Computed values

Task: estimate the r2SCAN+rVV10 result for ZrO2 with the monoclinic P21/c structure and 12.5% cationic substitution by Ce (epitaxial constraint: polar phase (111), biaxial strain +2%, orientation of lowest energy for this phase, 1 SQS, Zr28Ce4O64) (remark: not checked against measurements).
Answer: mean static permittivity (at fixed strain) 23.6, static permittivity normal to the film (at fixed strain, with its long axis at about 55° to the film's normal, its twofold axis at about 55° to the film's normal and the normal within its obtuse angle) 24.4, mean optical permittivity 5.29, lowest principal static permittivity (at fixed strain) 21.0, middle principal static permittivity (at fixed strain) 24.2 and highest principal static permittivity (at fixed strain) 25.5

Task: estimate the PBEsol result for Sc-doped m-HfO2 (P21/c), 6.25 cat% Sc, with 1.56% compensating O vacancies (epitaxial constraint: polar phase (001), biaxial strain -2%, orientation of lowest energy for this phase, 1 SQS, Hf30Sc2O63) (remark: not checked against measurements).
Answer: mean static permittivity (at fixed strain) 17.2, static permittivity normal to the film (at fixed strain, with its long axis along the film's normal and its twofold axis in the film's plane) 15.0, mean optical permittivity 4.96, lowest principal static permittivity (at fixed strain) 14.6, middle principal static permittivity (at fixed strain) 18.0 and highest principal static permittivity (at fixed strain) 18.9